First-principles data

1. ZnO (space group P42/mnm): PBE+D3(BJ) calculated direct gap E_g,dir 0.801 eV [expt.: ZnO (adamantine, P63mc): band gap 3.3 eV (300 K)]
2. cubic TaNaO3: GW (G0W0@PBEsol) calculated direct gap E_g,dir 4.504 eV [expt.: TaNaO3 (perovskite, Pnma): band gap 4.0 eV (approximate)]
3. ScBN2 (space group P3m1), at 4 GPa: r2SCAN calculated direct gap E_g,dir 2.389 eV
4. rhombohedral Zn3HgMgS5 (space group R3m): LDA calculated direct gap E_g,dir 0.848 eV
5. monoclinic AlGaInN3 (space group Cc), +2.4% biaxial strain parallel to (100): PBEsol calculated direct gap E_g,dir 1.322 eV
6. defect chalcopyrite Ga2ZnS4, +1% biaxial strain parallel to (001): PBE calculated direct gap E_g,dir 2.248 eV
7. trigonal PtK2C2 (space group P-3m1): optB88-vdW calculated direct gap E_g,dir 1.020 eV
8. orthorhombic SnHfO4 (space group Pmma), -3% biaxial strain parallel to (100): PBEsol0 calculated direct gap E_g,dir 5.764 eV